{"compound": "full-Heusler Li2TlBi", "method": "r2SCAN", "calculated band gap [eV]": 0.12}
{"compound": "Sr3SnS4", "space_group": "R3m, rhombohedral", "method": "HSE06", "frequency of the highest optical mode at Γ calculated with the HSE06 hybrid functional, neglecting LO–TO splitting [cm^-1]": 220, "maximum IR mode intensity calculated with HSE06 [km/mol per formula unit]": 1611, "ΣI_IR/V (all modes, HSE06) [km/mol per Å³]": 15.47, "HSE06 intensity of the strongest IR band as a share of the total IR intensity [%]": 48, "wavenumber of the most intense infrared band calculated with HSE06 [cm^-1]": 187}
{"compound": "La3N2F3", "space_group": "C2/m, monoclinic", "method": "r²SCANh, of the electrons alone, at long wavelengths", "optical anisotropy Δn": 0.306, "optical index n": 2.022}
{"compound": "TiNb3O6", "space_group": "R-3", "method": "HSE06", "ΔHf [eV atom⁻¹]": -2.69}
{"compound": "Ga", "space_group": "P63/mmc", "method": "r2SCAN", "ΔHf [eV atom⁻¹]": 0.14}
{"compound": "Sr2Th5V8O32", "space_group": "P-4, tetragonal", "system": "temperature: 300", "method": "HSE06", "4ph share of the total scattering rate of heat-carrying phonons at 300 K (HSE06 phonon BTE) [%]": 4.0, "phonon mean free path at 50% cumulative lattice thermal conductivity at 300 K (BTE, HSE06) [nm]": 32.7}
{"compound": "GeIrSe", "space_group": "Pbca, orthorhombic", "method": "r²SCAN+rVV10", "magnetization M [Bohr magnetons per atom]": 0.00}
{"compound": "CsAlTe2", "space_group": "C2/c, monoclinic", "system": "temperature: 300", "method": "r2SCAN", "max. principal κL (300 K, BTE, r2SCAN) [W/(m K)]": 0.55, "isotopically pure average lattice thermal conductivity at 300 K (r2SCAN, BTE) [W/(m K)]": 0.45, "four-phonon scattering rate of heat-carrying phonons normalized to their total rate at 300 K (Boltzmann equation, r2SCAN functional) [%]": 16.7, "Λ at κ_cum/κL = 0.5 (r2SCAN phonon BTE, 300 K) [nm]": 17.2, "κ_lat along the a axis at 300 K from the phonon Boltzmann equation in r2SCAN [W/(m K)]": 0.55, "κL along b at 300 K (r2SCAN, phonon BTE) [W/(m K)]": 0.54}
{"compound": "Sc3ZrC3O", "space_group": "Pmmm, orthorhombic", "method": "linear response in r²SCAN", "electron-phonon coupling parameter λel-ph": 0.35}
{"compound": "ZnSc3N2", "space_group": "P63/mmc, hexagonal", "method": "r2SCAN", "width of the transparency window above the lowest plasmon [eV]": 0.00, "spectral width of the hyperbolic region [eV]": 0.00, "chroma": 15, "lightness index L*": 63, "a* (+ red, − green)": 15, "b*": 2}
{"compound": "ZnMnO3", "space_group": "R-3", "system": "temperature: 300", "method": "Boltzmann equation in r²SCAN+U", "remark": "without scattering by spins", "average lattice thermal conductivity at 300 K (r2SCAN+U) [W/(m K)]": 10.9, "lattice thermal conductivity along the least conductive direction at 300 K (BTE, r2SCAN+U) [W/(m K)]": 7.92, "lattice thermal conductivity anisotropy κ_max/κ_min at 300 K (r2SCAN+U, BTE)": 1.56}
{"compound": "InGeSe3", "space_group": "P-31m", "method": "r²SCAN+rVV10", "atomic volume [Å³ per atom]": 25.6}
{"compound": "Sr6AuAl7O16", "space_group": "I-42d, tetragonal", "system": "temperature: 300", "method": "r2SCAN", "max. principal κL (300 K, BTE, r2SCAN) [W/(m K)]": 2.94, "isotopically pure average lattice thermal conductivity at 300 K (r2SCAN, BTE) [W/(m K)]": 2.76, "four-phonon scattering rate of heat-carrying phonons normalized to their total rate at 300 K (Boltzmann equation, r2SCAN functional) [%]": 12.9, "Λ at κ_cum/κL = 0.5 (r2SCAN phonon BTE, 300 K) [nm]": 52.8, "κ_lat along the a axis at 300 K from the phonon Boltzmann equation in r2SCAN [W/(m K)]": 2.67, "κL along b at 300 K (r2SCAN, phonon BTE) [W/(m K)]": 2.67}
{"compound": "SnBiSb", "space_group": "P4/nmm, tetragonal", "method": "r²SCAN+rVV10", "magnetization M [Bohr magnetons per atom]": 0.00}
{"compound": "SrTi3O7", "space_group": "P21/m", "method": "HSE06", "magnetization M [Bohr magnetons per atom]": 0.00}
{"compound": "Pb2YAgTe4", "space_group": "Cmmm, orthorhombic", "method": "r²SCAN+rVV10", "density ρ [g/cm³]": 7.38, "E_hull (compound itself excluded from the hull) [meV atom⁻¹]": 53, "atomization energy per atom [eV atom⁻¹]": 3.70}
{"compound": "MoO(SO4)", "space_group": "P4/n, tetragonal", "method": "r²SCAN+D4", "largest local moment [μB]": 1.22, "saturation magnetisation μ_0M_s [T]": 0.00, "energy advantage of parallel spin alignment over the best alternative arrangement [meV per magnetic atom]": -13}
{"compound": "HP-bismuth sesquioxide", "observed": "Bi2O3 (monoclinic, P21/c): density = 9.2 g/cm³; Bi2O3 (α): band gap = 2.85 eV (indirect); Bi2O3 (β, tetragonal, P-421c): band gap = 2.58 eV", "method": "r²SCANh", "calculated smallest direct band-gap energy Eg,dir [eV]": 2.76, "calculated band gap with SOC [eV]": 2.63, "density ρ [g/cm³]": 9.69}
{"compound": "CuCdAuSiTe4", "space_group": "I-4", "system": "temperature: 300", "method": "Boltzmann equation in PET-OMat, on a structure that the potential relaxed and DFT didn't", "mean phonon thermal conductivity κph at 300 K from the Peierls-Boltzmann equation with a learned interatomic potential [W/(m K)]": 0.48, "κL along the highest-κL direction (BTE, MLIP, 300 K) [W/(m K)]": 0.50, "min. principal κL (300 K, BTE, MLIP) [W/(m K)]": 0.43, "ratio of maximum to minimum directional lattice thermal conductivity at 300 K from the Boltzmann transport equation with a machine learning interatomic potential": 1.17, "average isotopically pure lattice thermal conductivity at 300 K (BTE, machine-learning potential) [W/(m K)]": 0.48, "mean ratio of phonon linewidth to phonon frequency at 300 K from the Boltzmann equation with MLIP force constants [%]": 7.58}
{"compound": "LaPb3O", "space_group": "P4/nmm, tetragonal", "method": "r2SCAN", "ΔHf [eV atom⁻¹]": -1.38}
{"compound": "strontium monoaluminate (110) surface", "space_group": "C2, monoclinic", "method": "r2SCAN", "surface energy per unit area [J m⁻²]": 1.42}
{"compound": "Ti3NiN", "space_group": "Cmcm, orthorhombic", "method": "r2SCAN", "transport spin polarisation Pt (negative for minority spin) [%]": 0.00, "smallest principal plasma frequency [eV]": 2.81, "intraband plasma frequency maximised over crystal directions [eV]": 3.55, "ρ × λ [10⁻¹⁶ Ω m²]": 15.4, "ρ0λ along the optimal transport axis [10⁻¹⁶ Ω m²]": 12.4, "ρλ along the worst axis [10⁻¹⁶ Ω m²]": 18.3}
{"compound": "Be4Si11H21", "space_group": "P-1, triclinic", "method": "r²SCAN with independent particles and HSE06's gap, where absorption reaches 1 per μm", "remark": "by direct transitions alone, 0.34 eV above the indirect gap", "E(α = 1 μm⁻¹) [eV]": 3.46}
{"compound": "Au3TaTe4", "space_group": "P-43m, cubic", "system": "temperature: 300", "method": "Boltzmann equation in PET-MAD, on a structure that the potential relaxed and DFT didn't", "off-diagonal fraction κOD/κL at 300 K (phonon Boltzmann transport, MLFF) [%]": 4.40, "Γ_4ph/Γ_total of heat-carrying modes (300 K, BTE, ML potential) [%]": 34.4, "phonon MFP at 50% of cumulative κL at 300 K from the Boltzmann transport equation with an MLIP [nm]": 65.4, "lattice thermal conductivity along the a axis at 300 K from the Boltzmann transport equation with a machine learning interatomic potential [W/(m K)]": 1.16, "b-axis lattice thermal conductivity at 300 K (machine-learned interatomic potential, phonon BTE) [W/(m K)]": 1.16, "lattice thermal conductivity along the c axis at 300 K (BTE, MLIP) [W/(m K)]": 1.16}